| Compound | Space group | Case | Functional | Result | experiment |
|---|---|---|---|---|---|
| MnAlPb | P4/nmm, No. 129 | - | DFT (PBEsol) | elastic constant C13 43.62 GPa; elastic constant C33 139.6 GPa; elastic constant C44 51.69 GPa; largest spin moment on one atom 2.370 μB; orbital moment of the most magnetic element 0.056 μB; Poisson's ratio (Hill average) 0.247 | - |
| CuZnP2O7 | C2, No. 5 | - | DFT (r2SCAN) | largest spin moment on one atom 0.725 μB | - |
| zirconium molybdate | C2/m, No. 12 | -0.8% uniaxial strain along [001] | vdW-DF-cx | calculated smallest direct gap 2.960 eV | - |
| Ti3MoPd2 | P-3m1, No. 164 | - | DFT (PBEsol) | calculated band gap 0.00 eV | - |
| MnCu3Zn4 | P4/mmm, No. 123 | +1.5% biaxial strain in the (100) plane, other dimensions held | DFT (PBEsol) | mean distance to the nearest neighbour 2.583 Å; shortest distance from Zn to its first shell of neighbours 2.577 Å; longest distance from Zn to its first shell of neighbours 2.739 Å | - |
| BeAg2SnTe4 | P1 | - | DFT (PBEsol) | density of states within about 0.4 eV of the Fermi level 0.252 states/eV per atom; energy relative to the I-42m order 6.376 meV/atom | - |
| zinc-blende CdTe | F-43m | +3% shear strain between [001] and [110] | GLLB-SC | calculated smallest direct gap 1.223 eV | unstrained CdTe (F-43m): band gap 1.56 eV (bulk) |
| Ta3WAs4 | Cm | - | DFT (r2SCAN) | volume 17.5 Å³ per atom | - |